PBEsol (partly with r2SCAN force constants) + T-matrix run on zinc-blende CSi, Fe substitutional on C (FeC), q = +2, 2 unpaired spins, Fe relaxed into an interstitial-vacancy-like geometry (remark: not checked against measurements; the defect's scattering is probably a little low; a weak resonance can come from the cell's size; leaves out scattering by the defect's spin or reorientation; from a small supercell, whose images affect the defect strongly; rough, as it relaxed to another structure than r2SCAN's; that move may be an artifact of one k-point; rough, as its distortion may be an artifact of one k-point; sensitive to a small gap between the defect's levels) finished: phonon frequency at the scattering resonance = 3.6 THz
PBEsol (partly with r2SCAN force constants) + T-matrix run on Ge-I, interstitial B atom (B_i), q = +1 (remark: not checked against measurements; from a small supercell, whose images affect the defect strongly; the host's gap nearly or wholly closes in this functional; the force constants are rough) finished: phonon frequency at the scattering resonance = 3.5 THz
HSE06 (partly with r2SCAN force constants) + T-matrix run on monoclinic O2Zr (P21/c, no. 14), Sb substitutional on Zr (SbZr), q = +1 (remark: not checked against measurements; the defect's scattering is probably a little low; a weak resonance can come from the cell's size; the host's anharmonic force constants fit less well than usual) finished: phonon frequency at the scattering resonance = 2.2 THz
HSE06 (partly with r2SCAN force constants) + T-matrix run on zinc-blende BP, Ti substitutional on B (TiB), relaxed off-site Ti configuration, +1 charge state (remark: not checked against measurements; from a small supercell, whose images affect the defect strongly) finished: phonon frequency at the scattering resonance = 4.8 THz
r2SCAN + T-matrix run on wurtzite AlN (P63mc), vacancy on Al's site, charge -3 (remark: not checked against measurements; the defect's scattering is probably a little low; a weak resonance can come from the cell's size; a lower structure may have been missed; this charge state may not be the stable one) finished: phonon frequency at the scattering resonance = 4.0 THz
r2SCAN + T-matrix run on α-Al2O3 (R-3c), Ga on Al's site, neutral (remark: not checked against measurements) finished: phonon frequency at the scattering resonance = 5.8 THz
r2SCAN + T-matrix run on wurtzite GaN, Ag substitutional on Ga (AgGa), q = -2 (remark: not checked against measurements; the defect's scattering is probably a little low; a weak resonance can come from the cell's size) finished: phonon frequency at the scattering resonance = 2.1 THz
r2SCAN + T-matrix run on zinc indium gallium oxide (ZnInGaO4) (R3m, no. 160), Y substitutional on In (YIn), ordered structure, neutral charge state (remark: not checked against measurements; the real, disordered material conducts heat much less well) finished: phonon frequency at the scattering resonance = 2.5 THz
PBEsol (partly with r2SCAN force constants) + T-matrix run on BN (F-43m), Cl on N's site, charge +2 (remark: not checked against measurements; the defect's scattering is probably a little low; a weak resonance can come from the cell's size; from a small supercell, whose images affect the defect strongly) finished: phonon frequency at the scattering resonance = 11 THz
PBEsol (partly with r2SCAN force constants) + T-matrix run on zinc-blende AsGa (F-43m, no. 216), interstitial Fe atom (Fe_i), uncharged, 2 unpaired e⁻ (remark: not checked against measurements; leaves out scattering by the defect's spin or reorientation) finished: phonon frequency at the scattering resonance = 3.4 THz
PBEsol (partly with r2SCAN force constants) + T-matrix run on diamond (C), interstitial Cl atom (Cl_i), q = +1 (remark: not checked against measurements; from a small supercell, whose images affect the defect strongly) finished: phonon frequency at the scattering resonance = 5.8 THz
HSE06 (partly with r2SCAN force constants) + T-matrix run on wurtzite BeO, P substitutional on O (PO), uncharged, spin magnetic moment 1 μB (remark: not checked against measurements; leaves out scattering by the defect's spin or reorientation; the change in the bonds probably reaches beyond the atoms calculated; from a small supercell, whose images affect the defect strongly) finished: phonon frequency at the scattering resonance = 5.3 THz
PBEsol (partly with r2SCAN force constants) + T-matrix run on β-N4Si3, Zr substitutional on Si (ZrSi), uncharged (remark: not checked against measurements; this method makes the pure crystal's conductivity far too high) finished: phonon frequency at the scattering resonance = 3.6 THz
r2SCAN + T-matrix run on tetragonal GeO2, Y substitutional on Ge (YGe), q = -1 (remark: not checked against measurements; the defect's scattering is probably a little low; a weak resonance can come from the cell's size; rough, as an atom is too loosely held to be harmonic) finished: phonon frequency at the scattering resonance = 1.1 THz